Computed values

Formula, Space group, System, Functional, Remark, Result
MgRh2Si, Cmcm, "(001) surface, film 7.0 angstroms in thickness", r²SCAN+rVV10, doubtful: it includes the strain energy of another functional's geometry, surface energy σ 2.24 J/m^2
rhombohedral LaAlO3, R-3c, "Ti dopant on a La site (Ti_La), 1-in-8 replacement", HSE06 hybrid DFT, doubtful: it includes the strain energy of another functional's geometry, substitution energy E_sub 3.82 eV